Formula  Symmetry  System  Functional  Result
I3Np  Cmcm  ultrathin sheet, 1 layer thick  rVV10  mean distance to the nearest neighbour 3.218 Å; height between the outermost atoms 5.007 Å; lattice constant a 4.310 Å; lattice constant b 10.02 Å
(001) orthorhombic antiperovskite OSiSr3 surface  -  10.6 Å thick  hybrid DFT (HSE06)  mean distance to the nearest neighbour 2.632 Å; distance between the film's outermost nuclei 9.681 Å; shortest distance between two atoms 2.433 Å
(100) Co2Sc2Zn surface  Immm  11.8 Å thick  DFT (r2SCAN)  mean distance to the nearest neighbour 2.408 Å; distance between the film's outermost nuclei 9.902 Å; shortest distance between two atoms 2.182 Å
RuRh3  P4/mmm  (110) surface, 5.7 Å film  DFT (r2SCAN)  mean distance to the nearest neighbour 2.614 Å; distance between the film's outermost nuclei 3.678 Å; shortest distance between two atoms 2.588 Å
(010) AgInMgSe3 surface  Cm  6.4 Å thick  hybrid DFT (HSE06)  mean distance to the nearest neighbour 2.534 Å; distance between the film's outermost nuclei 4.844 Å; shortest distance between two atoms 2.488 Å
AuGaS2  Cc  (010) surface, 8.4 Å film  hybrid DFT (HSE06)  mean distance to the nearest neighbour 2.257 Å; distance between the film's outermost nuclei 7.927 Å; shortest distance between two atoms 2.148 Å
AlGaS3  Cmc21  ultrathin sheet, 2 layers thick  HSE06+D3  mean distance to the nearest neighbour 2.275 Å; height between the outermost atoms 16.16 Å; mean spacing of the layers 9.422 Å
(100) InPRh2 surface  Pmmn  5.3 Å thick  DFT (r2SCAN)  mean distance to the nearest neighbour 2.367 Å; distance between the film's outermost nuclei 3.547 Å; shortest distance between two atoms 2.204 Å
(100) CaLaZn surface  I4mm  7.2 Å thick  DFT (r2SCAN)  mean distance to the nearest neighbour 3.081 Å; distance between the film's outermost nuclei 5.559 Å; shortest distance between two atoms 3.007 Å
Na2BaSiSe4  I-42m  (100) surface, 11.1 Å film  hybrid DFT (HSE06)  mean distance to the nearest neighbour 2.539 Å; distance between the film's outermost nuclei 10.20 Å; shortest distance between two atoms 2.254 Å
Mn3Ga4  R-3m  (10-11) surface, 10.6 Å film  DFT (r2SCAN)  mean distance to the nearest neighbour 2.521 Å; distance between the film's outermost nuclei 10.27 Å; shortest distance between two atoms 2.499 Å
O5V2  C2/m  ultrathin sheet, 1 layer thick  HSE06+D3  mean distance to the nearest neighbour 1.679 Å; height between the outermost atoms 4.237 Å; lattice constant a 3.564 Å; lattice constant b 11.12 Å
Ag2GeSSe2  Cmc21  (010) surface, 3.6 Å film  hybrid DFT (HSE06)  mean distance to the nearest neighbour 2.314 Å; distance between the film's outermost nuclei 2.248 Å; shortest distance between two atoms 2.131 Å
(110) HfZnZr4 surface  P4/mmm  8.9 Å thick  DFT (r2SCAN)  mean distance to the nearest neighbour 2.942 Å; distance between the film's outermost nuclei 7.035 Å; shortest distance between two atoms 2.846 Å
Hf4Fe  I4/m  (100) surface, 3.8 Å film  DFT (r2SCAN)  mean distance to the nearest neighbour 2.789 Å; distance between the film's outermost nuclei 2.296 Å; shortest distance between two atoms 2.735 Å
(11-20) SeZn surface  R3m  10.0 Å thick  hybrid DFT (HSE06)  mean distance to the nearest neighbour 2.419 Å; distance between the film's outermost nuclei 8.365 Å; shortest distance between two atoms 2.375 Å